Simulation summary

* PbGe [Pmma], on the lattice of SnGe: r2SCAN mean density of states in a window of roughly ±0.2 eV centred on EF 0.179 states/eV per atom, ⟨vF⟩ 5.219 10⁵ m/s
* MgYZn2Hg [I-4m2, tetragonal]: r2SCAN minimum optical phonon frequency ω_min at the Γ point (imaginary modes negative) 81.24 cm-1